Simulation summary

When Nb2Ru3Zn [Cmmm] is calculated with DFT (r2SCAN), the magnetic moment per atom is 0.0 μ_B/atom.

We ran r2SCAN+rVV10 on BaSbTe3 [P212121] and found that its magnetic moment per atom is 0.0 μ_B/atom.

We ran DFT (r2SCAN) on fcc platinum and found that its magnetic moment per atom is 0.0 μ_B/atom.

We ran DFT (r2SCAN) on O6 Pr1 Sb1 Sr2 [Fm-3m, #225] (remark: 4f moments left out) and found that its magnetic moment per atom is 0.0 μ_B/atom.